Computed values

* monoclinic Sc₄Ta₂Ga₃N₃ (C2/c, monoclinic): DFT (r2SCAN) mean Bader charge (Sc) 1.59 e, mean Bader charge (Ta) 1.26 e, mean Bader charge (Ga) -1.05 e, mean Bader charge (N) -1.91 e
* rhombohedral SrPd₄In₂Ga (R-3m, rhombohedral): DFT (r2SCAN) mean Bader charge (Sr) 1.41 e, mean Bader charge (Pd) -0.72 e, mean Bader charge (In) 0.44 e, mean Bader charge (Ga) 0.57 e